Compound	Space group	System	Method	Result
Th3P4-type Hf3N4	-	uniaxially strained by +3% along [110], zero transverse strain	DFT (r2SCAN)	average nearest-neighbor distance 2.171 Å; minimum first-shell distance around Hf 2.165 Å; longest Hf bond length in the first coordination shell 2.646 Å
OsSmGe3	I4mm	lattice parameters set to LaOsGe3 values	DFT-PBEsol	average nearest-neighbor distance 2.561 Å; average Sm-site bond length (17 nearest neighbors) 3.364 Å
HgPd3O6	Cmmm	lattice parameters set to Pd3ZnO6 values	DFT (r2SCAN)	average nearest-neighbor distance 1.978 Å; average Hg-site bond length (8 nearest neighbors) 2.375 Å
BaAlGaSn2	I-4m2	on the lattice of BaMgGaSn2	DFT-PBEsol	average nearest-neighbor distance 2.988 Å; average Al-site bond length (4 nearest neighbors) 2.817 Å
ordered Sn0.25Si0.75	P3m1	uniaxially strained by -3% along [0001], zero transverse strain	DFT (r2SCAN)	average nearest-neighbor distance 2.393 Å; minimum first-shell distance around Si 2.322 Å; longest Si bond length in the first coordination shell 2.551 Å
ordered KSn0.5Ge0.5Br3	R3	lattice parameters set to Ag2SnGeBr6 values	DFT-PBEsol	average nearest-neighbor distance 2.730 Å; average K-site bond length (6 nearest neighbors) 3.114 Å
Al4Ga2P3Sb3	P3m1	lattice parameters set to Ga2Al4P3As3 values	DFT (r2SCAN)	average nearest-neighbor distance 2.366 Å; average Sb-site bond length (4 nearest neighbors) 2.498 Å
BaCaPBr	R3m	on the lattice of BaCaPCl	DFT (r2SCAN)	average nearest-neighbor distance 3.002 Å; average Br-site bond length (6 nearest neighbors) 3.286 Å
CdZn4S5	R3m	on the lattice of CdZn4Se5	hybrid DFT (HSE06)	average nearest-neighbor distance 2.472 Å; average S-site bond length (4 nearest neighbors) 2.508 Å
NbB2	Pmmn	lattice parameters set to WB2 values	DFT (r2SCAN)	average nearest-neighbor distance 1.945 Å; average Nb-site bond length (8 nearest neighbors) 2.323 Å
MgCu2GeTe3Se	Cm	on the lattice of MgCu2SiTe3Se	DFT (r2SCAN)	average nearest-neighbor distance 2.482 Å; average Ge-site bond length (4 nearest neighbors) 2.562 Å
ordered AgIn0.5Ga0.5Se2	I-4	lattice parameters set to Ag2InGaS4 values	DFT (r2SCAN)	average nearest-neighbor distance 2.400 Å; average Se-site bond length (4 nearest neighbors) 2.469 Å